Crystal; Space group; System; Functional; Remark; Result
κ-AlCCo3; -; -; r2SCAN meta-GGA; -; density of states within about 0.2 eV of the Fermi level 0.521 states/eV per atom
monoclinic N3Ti2Zr4; Cm; -; LAK; -; density of states within about 0.2 eV of the Fermi level 0.483 states/eV per atom
tetragonal InTiZr; I4mm; on the lattice of ScZrIn; PBEsol+SOC; -; "density of states within about 0.2 eV of the Fermi level 0.825 states/eV per atom; mean Fermi velocity 3.016 10⁵ m/s"
Zn2NI; P63/mmc; at 0.5 GPa; r2SCAN meta-GGA; -; density of states within about 0.2 eV of the Fermi level 0.101 states/eV per atom
Mn2FeGa; F-43m; -; r2SCAN meta-GGA; doubtful; "density of states within about 0.2 eV of the Fermi level 0.656 states/eV per atom; spin polarisation near the Fermi level 34.43 %"
Mn2FeAl3; P4/mmm; +4.5% shear strain between [001] and [110]; PBEsol+SOC; -; "density of states within about 0.2 eV of the Fermi level 0.753 states/eV per atom; largest spin moment on one atom 2.029 μB; largest orbital moment on one atom, in size 0.030 μB"
Ti2WIn; P4/mmm; +2% uniaxial strain along [110]; HSE06 hybrid DFT; -; "density of states within about 0.2 eV of the Fermi level 0.425 states/eV per atom; mean Fermi velocity 4.573 10⁵ m/s; energy relative to the unstrained cell 4.674 meV/atom; uniaxial stress, positive in tension 4.288 GPa"
trigonal NbP2Ti; P-3m1; on the lattice of TiWP2; DFT (PBEsol); -; "density of states within about 0.2 eV of the Fermi level 0.640 states/eV per atom; mean Fermi velocity 3.441 10⁵ m/s; Drude plasma energy (mean over directions) 4.270 eV; Drude plasma energy (in the basal plane) 4.207 eV; Drude plasma energy (along c) 4.393 eV; resistivity times mean free path, ρλ (in the basal plane) 12.23 10⁻¹⁶ Ω m²"
CaAl; Cmcm; -; HSE06 hybrid DFT; -; "density of states within about 0.2 eV of the Fermi level 0.381 states/eV per atom; mean Fermi velocity 7.398 10⁵ m/s"
orthorhombic tantalum monoboride (TaB); Cmcm; +0.8% biaxial strain in the (001) plane; TM; -; "density of states within about 0.2 eV of the Fermi level 0.218 states/eV per atom; mean Fermi velocity 6.458 10⁵ m/s; energy relative to the unstrained cell 2.700 meV/atom; mean in-plane stress, positive in tension 4.838 GPa"
tetragonal Mo2Nb; P4/nmm; -; OFR2; -; density of states within about 0.2 eV of the Fermi level 0.534 states/eV per atom
tetragonal CrNTa; P4/nmm; on the lattice of ZrCrN; r2SCAN meta-GGA; -; density of states within about 0.2 eV of the Fermi level 0.417 states/eV per atom
rhombohedral InSSeZr; R3m; -; DFT (PBEsol); -; "density of states within about 0.2 eV of the Fermi level 0.449 states/eV per atom; mean Fermi velocity 4.567 10⁵ m/s; shear modulus (Hill average) 23.28 GPa; Young's modulus (Hill average) 59.14 GPa; elastic constant C11 100.2 GPa; elastic constant C12 32.48 GPa"
cubic MgOY3; Pm-3m; -; r2SCAN+rVV10; -; density of states within about 0.2 eV of the Fermi level 0.469 states/eV per atom
V5Mo3; P4/mmm; -; HSE06 hybrid DFT; -; density of states within about 0.2 eV of the Fermi level 0.892 states/eV per atom
tetragonal Cu3Ti4W; P4/mmm; -; OFR2; -; "density of states within about 0.2 eV of the Fermi level 0.813 states/eV per atom; spin polarisation near the Fermi level -0.91 %; largest spin moment on one atom 0.693 μB"
tetragonal CaCo2Zr; P4/mmm; on the lattice of CaZrIr2; DFT (PBEsol); -; "density of states within about 0.2 eV of the Fermi level 0.713 states/eV per atom; spin polarisation near the Fermi level -7.88 %; largest spin moment on one atom 0.467 μB"
AlB2-type ZrB2; P6/mmm; -1.6% uniaxial strain along [1-100]; AM05; -; density of states within about 0.2 eV of the Fermi level 0.098 states/eV per atom
rhombohedral Al3B2P3Sb2; R3m; -; r2SCAN+SOC; -; density of states within about 0.2 eV of the Fermi level 0.116 states/eV per atom
rhombohedral As4B3In; R3m; at 10 GPa; DFT (PBEsol); -; density of states within about 0.2 eV of the Fermi level 0.200 states/eV per atom
cubic AlCo2Si; Fm-3m; -0.8% biaxial strain in the (110) plane; vdW-DF2; -; "density of states within about 0.2 eV of the Fermi level 0.341 states/eV per atom; mean Fermi velocity 5.366 10⁵ m/s; spin polarisation near the Fermi level 47.37 %; largest spin moment on one atom 0.617 μB; energy relative to the unstrained cell 1.499 meV/atom; mean in-plane stress, positive in tension -2.625 GPa"
orthorhombic Al3LiTi2; Cmmm; -; r2SCAN meta-GGA; -; "density of states within about 0.2 eV of the Fermi level 0.445 states/eV per atom; Drude plasma energy (mean over directions) 3.738 eV; resistivity times mean free path, ρλ (mean over directions) 16.56 10⁻¹⁶ Ω m²"
hexagonal Ge2Hf6Ni; P-62m; -; BEEF-vdW; -; density of states within about 0.2 eV of the Fermi level 0.871 states/eV per atom
tetragonal BaCdGaMg2; I4mm; -; DFT (PBEsol); -; "density of states within about 0.2 eV of the Fermi level 0.643 states/eV per atom; shear modulus (Hill average) 19.29 GPa; Young's modulus (Hill average) 49.42 GPa; elastic constant C11 68.94 GPa; elastic constant C12 14.62 GPa; elastic constant C13 30.10 GPa"
orthorhombic Ti3W; Immm; -; WC; -; "density of states within about 0.2 eV of the Fermi level 1.386 states/eV per atom; mean Fermi velocity 2.652 10⁵ m/s"
MoSi; P4/nmm; -; r2SCAN meta-GGA; -; "density of states within about 0.2 eV of the Fermi level 0.326 states/eV per atom; mean Fermi velocity 4.534 10⁵ m/s; Drude plasma energy (mean over directions) 3.829 eV; Drude plasma energy (in the basal plane) 4.004 eV; Drude plasma energy (along c) 3.453 eV; resistivity times mean free path, ρλ (mean over directions) 18.50 10⁻¹⁶ Ω m²"
VRu2Zn; P4/mmm; at 12 GPa; HSE06 hybrid DFT; -; "density of states within about 0.2 eV of the Fermi level 0.433 states/eV per atom; mean Fermi velocity 4.930 10⁵ m/s"
orthorhombic GaSiTi; Cmcm; -; HISS; -; "density of states within about 0.2 eV of the Fermi level 0.303 states/eV per atom; shear modulus (Hill average) 104.7 GPa; Young's modulus (Hill average) 251.0 GPa; Poisson's ratio (Hill average) 0.199; longitudinal speed of sound in a polycrystal 7.106 km/s; transverse speed of sound in a polycrystal 4.354 km/s"
rhombohedral CSnTi2; R-3m; -; r2SCAN+SOC; -; "density of states within about 0.2 eV of the Fermi level 0.565 states/eV per atom; mean Fermi velocity 4.137 10⁵ m/s"
orthorhombic AgCoIrNi; Pmm2; -1% uniaxial strain along [010]; MS-PBEl; -; "density of states within about 0.2 eV of the Fermi level 0.884 states/eV per atom; mean Fermi velocity 3.090 10⁵ m/s; spin polarisation near the Fermi level -39.50 %; largest spin moment on one atom 2.065 μB; energy relative to the unstrained cell 1.169 meV/atom; uniaxial stress, positive in tension -2.440 GPa"
tetragonal CuGa2SrZn; I-4m2; -; GAM; -; density of states within about 0.2 eV of the Fermi level 0.492 states/eV per atom
monoclinic GeSiSn; C2/m; -1.6% biaxial strain in the (100) plane; BEEF-vdW; -; "density of states within about 0.2 eV of the Fermi level 0.033 states/eV per atom; energy relative to the unstrained cell 5.503 meV/atom; mean in-plane stress, positive in tension -2.062 GPa"